Simulation summary

With HSE06+D3(BJ), we obtain for V_O near the a-SiO₂/1L-MoS₂ interface (3.2 Å into the amorphous SiO2 from interface 1, total charge 0, reaction: Si-Si + H2O → Si-OH + H-Si) (remark: one path at one site in one model; an end point may not be fully relaxed; may include a change elsewhere in the stack; not checked against measurements) an activation energy of the reverse reaction of 2.43 eV.

With DFT (r2SCAN), we obtain for the Nᵢ defect in titanium aluminum carbide Ti₂AlC (P6₃/mmc) (N incorporated from NH₃ with loss of H₂, at its preferred site coordinated to 3 Al and 2 Ti) (remark: not checked against measurements) an energy of solution ΔE_sol (ZPE not included) of -0.46 eV and a solution energy E_sol including zero-point energy of -0.88 eV.

With rev-vdW-DF2, we obtain for the band of the wag of SH2 bonded to Zn (mixed with the rock of SH2 bonded to Zn; the higher in wavenumber of 2 such; one mode per cell) at the reacting site after the step S-H* + SiMe3(NMe2) → S-SiMe3* + HNMe2 on ZB ZnS(110) at a coverage of 1 H₂S per top-layer Zn (2/3 as H₂S*, 1/3 as SH* + H*) (cell covering 1.2 square nanometres) (remark: the product may have lower forms) a harmonic vibrational frequency of 714 cm-1.

Calculations on La on Hf's site next to Sc on Hf's site in monoclinic HfO2 (P21/c) (charge -1, spin 1/2, about C1 symmetry, nucleus: Hf with 7 O at 2.01 to 2.32 Å, 2.07 Å from the atom with the most spin) with hybrid DFT (HSE06) (remark: this charge is never the stable one; the isotropic part lacks core polarization) yield a ¹⁷⁷Hf isotropic hyperfine parameter a_iso of -23.9 MHz and a ¹⁷⁷Hf dipolar HFC A_dip (A∥ = A_iso + 2A_dip) of -0.82 MHz.

Calculations on polar orthorhombic ZrO₂ with Sn substituting for 6.25% of the cations (epitaxial constraint: polar phase (111), biaxial strain 0%, orientation of lowest energy for this phase, 1 SQS, Zr₃₀Sn₂O₆₄) with HSE06 on r²SCAN+rVV10 geometries (remark: not checked against measurements) yield a computed band-gap energy (counting any defect levels) of 5.30 eV.

With r²SCAN+rVV10, we obtain for the reaction Si-O + HBr → Si-Br + H-O of one molecule with one Si-O bond in borophosphosilicate glass with three B and two P to 14 Si (modelled as Si28B6P4O75) (at one 1.62 Å bond picked for a low transition state, with the attacked Si bonded to 4 O, and the leaving O to 1 B and 1 Si at an angle of 123° to the bond, in the product) (remark: the glass is a bond-switching model; other bonds change too) a q_Bader(attacked Si) of 3.14 e, a net atomic charge of the leaving O from Bader analysis of -1.47 e, a Bader charge of the molecule-derived Br of -0.68 e and a partial charge (Bader) on the transferred H of 0.64 e.

Calculations on oxygen interstitial close to the amorphous Al₂O₃/amorphous SiO₂ interface (3.4 Å into the amorphous Al2O3 from interface 1, bonded to 1 O + 1 Si at charge +1, bonded to 2 Si at charge -2, Fermi level at the VBM of amorphous Al2O3, against O2 molecules) with hybrid DFT (HSE06) (remark: one site in one model; the defect moves or rebonds away from this site; not checked against measurements) yield a formation energy for a defect charge of 0 of 1.07 eV.

With r²SCAN+rVV10, we obtain for the band of the symmetric C-H stretch of CH3 bonded to Hf (one mode per cell) at the reacting site after the step O-H* + HfCp2Me2 → O-Hf(C5H5)2Me* + CH4 on α-cristobalite SiO2(101) with 4.9 single silanols per nm² (1.6 nm² cell) (remark: such values missed their lab check in r2SCAN+rVV10; the product may have lower forms) a harmonic vibrational frequency of 2971 cm-1, a 0→1 transition wavenumber (Morse oscillator estimate) of 2841 cm-1 and a harmonic freq. (deuterated, H → D) of 2128 cm-1.

With harmonic transition-state theory on rev-vdW-DF2, we obtain for the reaction Si2H6* → 2 SiH3* on Ni-terminated δ-Ni2Si(100) (axes b < a < c) precovered with 13.4 Si per nm² (1.05 nm² of surface per periodic cell) (remark: this method missed its lab check on clean surfaces' barriers; the surface itself rearranges) a log10 of the reverse rate constant in s⁻¹ at 300 °C, per site at unit coverages of -10.9.

Calculations on a Ga atom (bonded to 4 O; 3.16 Å from the defect) at interstitial H (charge +1; as a hydroxyl; nearest metals Ga at 2.4 Å, Zn at 2.5 Å, Ga at 3.2 Å, Ga at 3.3 Å and In at 3.4 Å) in non-crystalline InGaZnO₄ formed by cooling at 270 kelvin per picosecond with DFT (r2SCAN) (remark: such values missed their lab check; a learned potential made the glass; the sign means little, as η is near 1) yield a C_Q(⁷¹Ga) of -9.6 MHz and a quadrupole asymmetry parameter η of 0.95.

With B3LYP-D4/C-PCM, we obtain for Si–O bond cleavage in SiF₃-OSiF₃ (a cluster model of SiO₂) by HF together with H₃O⁺ in aqueous solution (with 3 extra water molecules treated explicitly, 1 mol L⁻¹ preassembled etchant, via an associative pathway) (remark: this method missed its lab check) a free energy rise between the two structures that determine the ωB97M-V barrier (25 °C) of 36.6 kJ mol⁻¹.

With optB86b-vdW on r²SCAN geometries, we obtain for vacancy-assisted K migration in wolfram (W) (Im-3m) (substitutional on the W site, paired with V_W) (remark: not checked against measurements) a barrier to long-range 3D migration of 2.25 eV, an energy of the highest solute–vacancy exchange transition state above the lowest-energy solute–vacancy pair of 0.03 eV and an E_b(solute–vacancy), with E_b > 0 for attraction of 1.05 eV.

With rev-vdW-DF2, we obtain for SiCl4 adsorbed on Co/Si-terminated CoSi(100) precovered with 20.5 Co per nm² (1.17 nm² cell) (remark: this method missed its lab check on clean surfaces) an adsorption energy (negative values indicate binding) of -0.62 eV and a shift in adsorption energy vs. the clean surface (positive if weaker) of 0.01 eV.

Calculations on an In atom (neighbours O at 2.07, 2.09, 2.12, 2.13 and 2.16 Å; nearest metal In at 3.16 Å; 5.01 Å from the defect) at an O vacancy holding one H (charge 0; as H on metal; the missing O was bonded to 2 Ga and 1 Zn; nearest metals Ga at 2.0 Å, Zn at 2.0 Å, Ga at 2.1 Å, Ga at 3.4 Å and Zn at 3.9 Å) in amorphous multicomponent oxide with In, Ga and Zn cations in a mole ratio of 1:3:2 with LAK on r²SCAN geometries (remark: a learned potential made the glass; this form is never the stable one in HSE06) yield a s-channel spin population in the atom's projector augmented-wave sphere of 0.006 electrons, a p-orbital spin population in the atom's PAW sphere of 0.004 electrons and a d spin density integrated over the atom's PAW sphere of 0.001 electrons.

Calculations on an O atom (bonded to 3 Al at 1.77 to 2.00 Å; 2.2 Å from the defect's centre; 5.4 Å into the amorphous Al2O3 from the other interface) at an O vacancy (charge +2; 5.1 Å into the amorphous Al2O3 from the interface) in a stack of amorphous Al₂O₃/amorphous InGaZnO₄ heterostructure with PBEsol ΔSCF on HSE06 geometries (remark: atoms' shifts narrowly missed their lab check; one small model of the interface; includes a wider rearrangement of the stack) yield a ΔBE (O 1s, same atom, with defect minus without) of 0.95 eV, an O 1s core-level shift in the initial-state approximation, with respect to the same atom in the absence of the defect of 1.14 eV and a final-state (screening) contribution to the O 1s binding energy shift relative to the same atom in the defect-free structure of -0.19 eV.

Calculations on the Al_C defect in 4H-carborundum (P6₃mc) (k-type C site, M = 1 μB (q = +2), M = 2 μB (q = +1), metastable structure at q = +1) with hybrid DFT (HSE06) (remark: the same atoms are lower as another defect; the spin is unsure; a lower electronic state was found; such energies were too low in their lab check) yield a vertical transition energy for radiative electron capture, initial charge state +2 of 1.05 eV, a vertical optical ionization energy, electron to the conduction band, initial charge state +1 of 2.81 eV, a vertical emission energy for radiative hole capture at charge state +1 of 0.33 eV and a Franck-Condon photoionization energy for hole release from charge +2 of 2.09 eV.